| Crystal | Space group | Method | Result |
|---|---|---|---|
| PtU2C2 | #139 | r²SCAN+rVV10 | net magnetization 0.63 μB/atom |
| FeOF | Pmn21 | HSE06 hybrid DFT | theoretical band gap Eg 3.92 eV |